PdPtGeSi [Pmc2₁]
functional: MACE-MPA-0 (machine-learned potential)
lowest optical phonon frequency at Γ (imaginary shown as negative): 43.36 1/cm